DFT results

r2SCAN gives an O atom (bonded to 2 In and 2 Ga; 2.45 Å from the defect) at an O vacancy holding two H (charge +2; as one H on metal and a hydroxyl; the missing O was bonded to 2 In and 2 Ga; nearest metals Ga at 1.9 Å, Ga at 2.4 Å, In at 2.5 Å, In at 3.0 Å and In at 3.4 Å) in amorphous In-Ga-Zn-O (In:Ga:Zn = 2:3:1) (remark: such values missed their lab check; a learned potential made the glass) a ¹⁷O quadrupole coupling C_Q (eQV_zz/h) of 3.56 MHz and an asymmetry parameter η of the electric field gradient tensor of 0.76. r2SCAN predicts that an O atom (bonded to 1 In and 2 Ga; 2.89 Å from the defect) at an O vacancy holding two H (charge 0; as two H on metals; the missing O was bonded to 3 Ga; nearest metals Ga at 1.9 Å, Ga at 2.0 Å, Ga at 2.1 Å, Ga at 3.7 Å and Ga at 3.9 Å) in amorphous indium-gallium oxide (1:5 In:Ga) (remark: such values missed their lab check; a learned potential made the glass) has a ¹⁷O quadrupole coupling C_Q (eQV_zz/h) of 7.01 MHz and an asymmetry parameter η of the electric field gradient tensor of 0.60. r2SCAN predicts that an O atom (bonded to 3 In and 1 Ga; 2.79 Å from the defect) at an O vacancy (charge 0; the missing O was bonded to 2 In and 1 Ga; nearest metals In at 1.4 Å, In at 2.3 Å, Ga at 2.4 Å, In at 3.1 Å and Zn at 3.2 Å) in amorphous InGaZnO4 quenched at 3 K/ps (remark: such values missed their lab check; a learned potential made the glass) has a ¹⁷O quadrupole coupling C_Q (eQV_zz/h) of 4.06 MHz and an asymmetry parameter η of the electric field gradient tensor of 0.05. HSE06 on r2SCAN geometries gives an O atom (bonded to 2 In and 1 Ga; 3.45 Å from the defect) at an O vacancy with one H 2.3 Å away (charge -1; as H on metal; the missing O was bonded to 1 In and 3 Ga; the metals nearest to the vacant site are Ga at 1.6 Å, Ga at 1.7 Å, Ga at 2.3 Å, In at 2.7 Å and Ga at 3.3 Å) in amorphous indium-gallium oxide (1:2 In:Ga) (remark: such values missed their lab check; a learned potential made the glass; metals trap two of the electrons, and in HSE06 such forms are almost never as stable as charge +1; the sign means little, as η is near 1) a ¹⁷O quadrupole coupling C_Q (eQV_zz/h) of -4.37 MHz. HSE06 on r2SCAN geometries predicts that an O atom (bonded to 3 In and 1 Zn at 2.04 to 2.28 Å) (the lower in coupling of 2 such) in amorphous In-Zn oxide (In:Zn = 2:1) (defect-free, quenched sample 7) (remark: such values missed their lab check; a learned potential made the glass) has a ¹⁷O quadrupole coupling C_Q (eQV_zz/h) of -1.50 MHz. r2SCAN predicts that an O atom (bonded to 3 In; 2.67 Å from the defect) at an O vacancy with one H 2.6 Å away (charge -1; as H on metal; the missing O was bonded to 3 In; the metals nearest to the vacant site are In at 1.6 Å, In at 2.2 Å, In at 2.5 Å, In at 2.8 Å and Ga at 3.0 Å) in amorphous indium-gallium oxide (3:1 In:Ga) (remark: such values missed their lab check; a learned potential made the glass; it may ionize in a larger cell; metals trap two of the electrons, and in HSE06 such forms are almost never as stable as charge +1) has a ¹⁷O quadrupole coupling C_Q (eQV_zz/h) of 4.95 MHz and an asymmetry parameter η of the electric field gradient tensor of 0.34. HSE06 on r2SCAN geometries gives an O atom (bonded to 2 In and 2 Zn at 1.89 to 2.15 Å) in amorphous In-Zn oxide (In:Zn = 1:2) (defect-free, quenched sample 7) (remark: such values missed their lab check; a learned potential made the glass) a ¹⁷O quadrupole coupling C_Q (eQV_zz/h) of -1.83 MHz. r2SCAN gives an O atom (bonded to 3 Ga; 3.36 Å from the defect) at an O vacancy holding two H (charge 0; as two H on metals; the missing O was bonded to 3 Ga; nearest metals Ga at 1.7 Å, Ga at 1.9 Å, Ga at 2.3 Å, Ga at 3.3 Å and Ga at 3.4 Å) in amorphous gallium-zinc oxide (5:1 Ga:Zn) (remark: such values missed their lab check; a learned potential made the glass) a ¹⁷O quadrupole coupling C_Q (eQV_zz/h) of 5.65 MHz and an asymmetry parameter η of the electric field gradient tensor of 0.15. LAK on r2SCAN geometries predicts that an O atom (bonded to 1 In, 1 Ga and 2 Zn; 2.68 Å from the defect) at an O vacancy with one H 3.5 Å away (charge -1; as H on metal; the missing O was bonded to 1 In and 2 Ga; the metals nearest to the vacant site are In at 1.5 Å, Ga at 1.7 Å, In at 2.6 Å, Ga at 2.9 Å and Ga at 3.2 Å) in amorphous In-Ga-Zn-O (In:Ga:Zn = 1:2:1) (remark: such values missed their lab check; a learned potential made the glass; metals trap two of the electrons, and in HSE06 such forms are almost never as stable as charge +1) has a ¹⁷O quadrupole coupling C_Q (eQV_zz/h) of 2.30 MHz. r2SCAN predicts that an O atom (bonded to 4 Zn; 2.93 Å from the defect) at an O vacancy (charge 0; the missing O was bonded to 4 Zn; nearest metals Zn at 1.3 Å, Zn at 1.7 Å, Zn at 1.8 Å, Zn at 2.9 Å and Zn at 3.5 Å) in amorphous gallium-zinc oxide (1:5 Ga:Zn) (remark: such values missed their lab check; a learned potential made the glass) has a ¹⁷O quadrupole coupling C_Q (eQV_zz/h) of 1.11 MHz and an asymmetry parameter η of the electric field gradient tensor of 0.18. LAK on r2SCAN geometries predicts that an O atom (bonded to 2 In and 1 Ga; 3.35 Å from the defect) at an O vacancy holding one H (charge +1; as H on metal; the missing O was bonded to 4 In; nearest metals In at 2.2 Å, In at 2.2 Å, In at 2.4 Å, In at 2.6 Å and In at 3.6 Å) in amorphous indium-gallium oxide (2:1 In:Ga) (remark: such values missed their lab check; a learned potential made the glass) has a ¹⁷O quadrupole coupling C_Q (eQV_zz/h) of 5.09 MHz. LAK on r2SCAN geometries predicts that an O atom (bonded to 2 Ga and 2 Zn; 2.50 Å from the defect) at an O vacancy holding two H (charge 0; as two H on metals; the missing O was bonded to 1 Ga and 3 Zn; nearest metals Zn at 1.7 Å, Zn at 2.0 Å, Ga at 2.3 Å, Zn at 2.9 Å and Ga at 3.2 Å) in amorphous In-Ga-Zn oxide (In:Ga:Zn = 1:3:2) (remark: such values missed their lab check; a learned potential made the glass) has a ¹⁷O quadrupole coupling C_Q (eQV_zz/h) of 2.77 MHz.